{"compound": "loss of H⁺ from CH4S to give CH3S⁻ in water", "system": "ligand, in any protonation state: methanethiolate", "method": "ωB97M-V/C-PCM//B3LYP-D4 with no outer waters and a literature proton hydration energy", "remark": "the same calculation in ωB97M-V/SMD missed its lab check", "pKa at 25 °C": 15.4}
{"compound": "the aqueous equilibrium [TeO(OH)5]⁻ + C6H6O2 ⇌ [TeO(C6H4O2)(OH)3]⁻ + 2 H2O", "system": "ligand, in any protonation state: catecholate", "method": "PBE0-D3(BJ)/SMD//B3LYP-D4 with no outer waters", "remark": "not checked against measurements, and ωB97M-V/SMD's mean absolute error on binding constants is 8.1 log units", "log10 of the equilibrium constant at 25 °C": 5.5}
{"compound": "N in place of O at the 180° domain wall on (010) in polar orthorhombic (Pca21) HfO2", "system": "with the tetragonal pattern kept and the polar layers in register, at -1% biaxial strain across the polar axis, charge -1, defect at (0.25, 0.75, 0.25) of the non-polar parent's cell, 3-fold O site, one defect per 53 Å² of wall, wall moving with oxygen staying in its cation tetrahedron", "method": "PBEsol on r2SCAN+rVV10 geometries", "remark": "not checked against measurements", "barrier for the same area of wall without the defect [eV]": 0.182}
{"compound": "beta-Si3N4", "space_group": "No. 176", "system": "V_N-V_Si, 3-coordinate N site, mean N–Si bond length 1.74 Å, spin-only moments 0 μB (charge -1) and 1 μB (charge -2), charge -2 in a higher-lying local minimum", "method": "DD-r2SCAN", "remark": "a lower electronic state was found; one charge is never the lowest (negative U); one vibration describes it poorly; the carrier changes its orbital on the way; such barriers missed their lab check, and real ones can be far lower", "Marcus capture barrier (electron capture at charge -1) [eV]": 0.10, "classical capture barrier from the configuration-coordinate curves (hole capture at charge -2) [eV]": 0.14, "Marcus capture barrier (hole capture at charge -2) [eV]": 0.00}
{"compound": "a-InGaZnO4 obtained at a quenching rate of 3 K ps⁻¹", "system": "O atom (neighbours Ga at 1.79 Å (which has 3 O), In at 2.11 Å (5 O), In at 2.29 Å (5 O); 2.33 Å from the defect) at an O vacancy holding one H (charge +1; as H on metal; the missing O was bonded to 2 In, 1 Ga and 1 Zn; nearest metals Ga at 1.6 Å, Zn at 2.0 Å, In at 2.2 Å, In at 2.6 Å and Zn at 3.3 Å)", "method": "LAK ΔSCF on r2SCAN geometries", "remark": "not checked against measurements; a learned potential made the glass; without the cell's charged background, about 0.2 eV higher per unit of positive charge", "core-level O 1s binding-energy shift (relative to its element's mean in the defect-free film) [eV]": -0.02}
{"compound": "gas-phase dissociation TeCl(SMe)⁻ → TeCl⁻ + SMe", "method": "ωB97M-V//ωB97X-D3(BJ)", "remark": "not checked against measurements", "dissociation energy at 0 K [eV]": 1.67}
{"compound": "gas-phase dissociative ionization e⁻ + W(NtBu)2 → W(NtBu)⁺ + NtBu + 2 e⁻", "method": "ωB97M-V//ωB97X-D3(BJ)", "remark": "not checked against measurements; spin-contaminated", "thermochemical threshold energy at 0 K [eV]": 11.93}
{"compound": "a (001) superlattice of rock-salt MgO and BeO", "system": "3 and 1 cation planes in turn, stress-free", "method": "DFT-PBEsol", "remark": "not checked against measurements", "energy relative to 0.75 rock-salt MgO + 0.25 wurtzite BeO [meV per formula unit]": 287.3}
{"compound": "gaseous SiBr(NMe2)3", "system": "name: bromotris(dimethylamino)silane", "method": "r2SCAN-D4//ωB97X-D3(BJ)", "remark": "not checked against measurements", "vertical ionization energy [eV]": 7.56, "adiabatic ionization energy [eV]": 7.12}
{"compound": "amorphous HfO2 with 6.7 OH/nm²", "system": "tricarbonyl(trimethylenemethane)ruthenium adsorbed on a full inhibitor layer of butylphosphonic acid (bound by BuPO3H2 + OH* → PC4H10O3* + H2O; 3.3 per nm²), less one molecule per cell,, 1.19 nm² supercell, gas pressure 10 Pa", "method": "transition-state theory on r2SCAN+rVV10", "remark": "not checked against measurements; one patch of a glass that a learned potential made; with estimated vibrations", "log10 of the equilibrium fractional coverage by the intact molecule, ignoring reactions (250 °C)": -6.0}
{"compound": "the product complex of the gas-phase protolysis Rh(C2H4)2(acac) + HCl → Rh(C2H4)2Cl + Hacac", "system": "singlet; Hacac: acetylacetone (enol), acac: acetylacetonate", "method": "ωB97X-D3(BJ)", "Rh-O distance (bond that the reaction breaks) [Å]": 2.14, "Rh-O Mayer bond order (bond that the reaction breaks)": 0.18, "H-Cl distance (bond that the reaction breaks) [Å]": 4.12, "H-Cl Mayer bond order (bond that the reaction breaks)": 0.00, "Rh-Cl distance (bond that the reaction forms) [Å]": 2.33, "Rh-Cl Mayer bond order (bond that the reaction forms)": 0.74}
{"compound": "the reaction CH3C(CH2)(CH3)NH2* + O* → CH3C(CH)(CH3)NH2* + OH* on Ru(0001)", "method": "harmonic transition-state theory on rev-vdW-DF2", "remark": "this method missed its lab check on barriers", "log10 of the forward rate constant in s⁻¹ (200 °C, per site at unit coverages)": -0.1, "log10 of the forward rate constant in s⁻¹ (300 °C, per site at unit coverages)": 2.3, "log10 of the forward rate constant in s⁻¹ (400 °C, per site at unit coverages)": 3.9, "log10 of the backward rate constant in s⁻¹ (300 °C, per site at unit coverages)": 4.8}
{"compound": "adlayer of NbCp on Si-terminated NbSi2(10-12)", "system": "surface cell area 1.53 nm²", "method": "rev-vdW-DF2", "remark": "not checked against measurements; the surface itself rearranges; may be far too high, as forms that rebuild the surface were set aside", "mean formation energy per adsorbate (3.3 per nm², against Nb(s), CH4(g) and H2(g)) [eV]": 3.86, "mean formation energy per adsorbate (3.9 per nm², against Nb(s), CH4(g) and H2(g)) [eV]": 4.10}
{"compound": "polar orthorhombic (Pca21) HfO2 with Ti on 12.5% of the cation sites", "system": "(111)-oriented film at -2% biaxial strain, single Hf28Ti4O64 special quasirandom structure", "method": "DFT (LDA)", "remark": "not checked against measurements", "calculated band gap (counting any defect levels) [eV]": 3.02}
{"compound": "F interstitial in a stack of amorphous HfO2 between two TiN(001) electrodes with 5.2 more O per nm²", "system": "interface 1, 2.5 Å from the electrode's surface plane, 8.6×10¹³ /cm²", "method": "DFT-HSE06", "remark": "one site in one model", "number of Bader electrons that the electrode gains from the defect": -0.56, "Bader charge of the F atom [e]": -0.81}
{"compound": "hexagonal La2O3", "system": "K_i defect, μi = μi(pure element) for every species", "method": "rev-vdW-DF2 with HSE06 band edges", "remark": "a lower state may be missing; not checked against measurements", "formation energy with Fermi level in mid gap [eV]": 2.12, "most stable charge with Fermi level in mid gap [e]": 1}